Simulation summary

1. Al3N2As (space group P3m1): PBEsol (remark: without LO-TO splitting) highest Γ-point phonon frequency 684 1/cm
2. Ba₃Sr₃P₃I₂Cl (space group #8): PET-OMat-S (machine-learned potential) arithmetic mean of the Voigt and Reuss shear moduli 14.81 GPa, Hill-averaged Young's modulus 37.33 GPa, ω_max(Γ) of the simulation cell 228.2 1/cm, enthalpy of mixing ΔH_mix from the R3m end members BaSrPCl and BaSrPI 12.3 meV per atom, Voigt-Reuss-Hill Poisson ratio ν_VRH 0.260, longitudinal sound speed in the polycrystalline material 3.392 km s⁻¹